crystal; symmetry; functional; mass density [g/cm³]; energy above the convex hull of competing phases [meV/atom]; atomisation energy per atom [eV atom⁻¹]
Pb3CdF8; Pm-3m, cubic; r²SCAN; 7.61; 14; 3.91